- tungsten sulfoselenide [Cm, monoclinic]: B3PW91 (remark: doubtful: it includes the strain energy of another functional's geometry) ΔH_mix relative to WS2 (R3m) and WSe2 (R3m) -0.921 meV/atom